formula; system; theory; distance from the Mn atom to its nearest neighbour, Sb (charge +2) [Å]; distance from the Mn atom to its nearest neighbour, Al (charge +1) [Å]
aluminum antimonide; interstitial Mn atom; r²SCAN+rVV10; 2.72; 2.62